DFT results

tetragonal Sr2ZrNbO6 (I4/m) was studied in r2SCAN meta-GGA, where its density of states within about 0.2 eV of the Fermi energy equals 0.244 states/eV per atom.